DFT results

We ran ωB97X-D3(BJ) on an intermediate on the gas-phase ligand-exchange pathway IrF$_{6}$ + Al(N(CH$_{3}$)$_{2}$)3 -> Ir(N(CH$_{3}$)$_{2}$)F$_{5}$ + Al(N(CH$_{3}$)$_{2}$)2F (quartet, whose only reacting bonds are the old Al-N and the new Al-F) (remark: spin-contaminated) and found that its net unpaired spin population on the atoms from the first reactant is 1.99.